Computed values

crystal, symmetry, case, functional, result
LaCr₂P₂ (lanthanum chromium phosphide), I4/mmm, -, DFT-PBEsol, ΔEf -0.9 eV per atom
NbW₂S₃Se₃, P3m1, "v_S (q = 0) defect (site 3 of 3), supercell size: 36 atoms", PBEsol+DMFT, largest long-lived d-shell local moment in the paramagnetic state 0.235 μ_B; maximum instantaneous local moment of a d shell 1.702 μ_B
intermetallic Zr₂NbIn, -, "(110)-oriented film, thickness ~12 Å, Al replacing the outermost In atoms", DFT-PBEsol, DOS within ~0.2 eV of EF 1.181 states/eV per atom
Np₂Se₅ (neptunium selenide), P4₂/nmc, "(0 0 1) slab, thickness t = 15.5 Å", DFT-PBEsol, DOS within ~0.2 eV of EF 2.294 states/eV per atom; spin polarisation in the vicinity of the Fermi level 94.52 %